First-principles data

| Formula | System | Method | Remark | Result |
|---|---|---|---|---|
| V_Si near the interface of HfO₂ over SiO₂ on Si(110) | 6.5 Å into the Si from interface 4, the lower (110) face of Si against SiO2, at a site bonded to 4 Si | HSE06 hybrid DFT | one site in one model; a nearby site is lower; a lower state of another sort isn't counted; this method missed its lab check; includes rebonding | vertical level above valence band of Si (charge -1 to -2) 1.26 eV; relaxation energy after the vertical transition (charge -1 to -2) 0.37 eV; vertical level above valence band of Si (charge -2 to -1) 0.61 eV; relaxation energy after the vertical transition (charge -2 to -1) 0.27 eV; mass-weighted displacement ΔQ between the charge states (-1/-2) 11.7 amu^½ Å |
| interstitial O near the interface of Si2N2O on Si(001) | 0.6 Å into the Si from interface 2, bonded to 2 Si at charge 0, bonded to 2 Si at charge -2 | HSE06 hybrid DFT | one site in one model; one charge is only metastable; its rebonding leaves an atom further out short of a bond; the defect moves or rebonds away from this site; this method missed its lab check; includes rebonding | vertical level above valence band of Si (charge -1 to -2) 1.43 eV; relaxation energy after the vertical transition (charge -1 to -2) 1.57 eV; mass-weighted displacement ΔQ between the charge states (-1/-2) 9.9 amu^½ Å |